Calculated properties

When the etch step (*Ge)GeH2(OH) + H(g) → *Ge• + GeH3(OH)(g) (H• breaking the last Ge-Ge back bond) on Ge(111) with one H on each top Ge atom (surface area of 1.25 nm² per cell) is calculated with HSE06-D3(BJ)//r2SCAN+rVV10 (remark: this method missed its lab check on barriers; no saddle was found; semilocal DFT tends to lower or remove radicals' barriers), the overall barrier (largest rise from any state to a later one, desorption included) is 0.35 eV.

We ran rev-vdW-DF2 on near-surface F out-diffusion in Pd(111) (F at 1.7 atoms/nm², initial state the most stable site 2.15–4.3 Å beneath the surface, final state the most stable surface site) (remark: not checked against measurements; a host atom moved far off its site; the saddle leads to a state with a displaced host atom) and found that its overall barrier (without zero-point energy) is 0.80 eV, its zero-point correction to the barrier is 0 eV and its rate prefactor (300 °C) is 2.5e+12 s⁻¹.

When the reaction O-H* + Cu(hfac)2 → O-Cu(hfac)* + Hhfac (first ligand exchange) on hydroxyl-covered α-Al2O3(0001) surface bearing 15.3 bridging OH groups nm⁻² (A = 1.37 nm² per surface cell) is calculated with RPBE//r2SCAN+rVV10 (remark: r2SCAN+rVV10 missed its lab check on barriers), the overall barrier (largest rise from any state to a later one, desorption included) is 1.94 eV.

When near-surface N out-diffusion in Mo(111) (adsorbate density 9.7 N nm⁻² (5/cell), subsurface-to-surface path of the weakest-bound atom between its lowest-energy sites, initial depth up to 2.15 Å, remaining adsorbates on the surface) is calculated with rev-vdW-DF2 (remark: not checked against measurements; the layer reconstructs the surface, and other reconstructions may be lower; metastable, as a structure with one of the layer's atoms under the surface lies lower; a whole plane shifted sideways, so it may depend on the slab's size; the saddle leads to a state with another adatom moved), the overall barrier (without zero-point energy) is 1.26 eV.

When the etch step (*O)3Si(OH) + H2O(g) + H2O(g) → (*O)2Si(OH)2 + *OH + H2O(g) (H2O breaking the Si-O back bond, with a second H2O as the proton's relay) on α-cristobalite SiO2(101) with 4.9 NH2 per nm² (1.63 nm² cell) is calculated with HSE06-D3(BJ)//r2SCAN+rVV10 with a CCSD(T) cluster correction (remark: r2SCAN+rVV10 missed its lab check on barriers; a better way to the gas may need less; a lower path may exist; the surface is metastable, as it has a lower form), the overall barrier (largest rise from any state to a later one, desorption included) is 1.94 eV.

We ran r2SCAN+rVV10 on rescaled rev-vdW-DF2 geometries on inward diffusion of N at the Al/Ni-terminated NiAl(110) surface (the most weakly bound atom of an adsorbed layer of 5.7 N atoms/nm² (4 per cell), with the others left on the surface, from its most stable site on the surface to that up to 2.15 Å deep) (remark: not checked against measurements) and found that its overall barrier (without zero-point energy) is 1.41 eV.

We ran RPBE//r2SCAN+rVV10 on the etch step *Hf + *OH + HF(g) + HF(g) → *Hf-F + HF(g) + H2O(g) (HF turning OH into H2O, with a second HF as the proton's relay) on a-HfO2, surface OH number density = 6.7 per nm² (surface area of 1.19 nm² per cell) (remark: not checked against measurements; a better way to the gas may need less; no saddle was found; one patch of a glass that a learned potential made; the barrier from the intact adsorbed state is unknown) and found that its overall barrier (largest rise from any state to a later one, desorption included) is 0.83 eV.

When the etch step *OH + *OH → *O + H2O(g) (H2O forming from OH and a neighbouring OH; once the site has reacted with 2 HBr) on adsorbate-free bixbyite In2O3(111) (simulation cell of 1.78 nm²) is calculated with HSE06-D3(BJ)//r2SCAN+rVV10 (remark: not checked against measurements; a better way to the gas may need less; the initial surface may have a lower form), the overall barrier (largest rise from any state to a later one, desorption included) is 2.65 eV.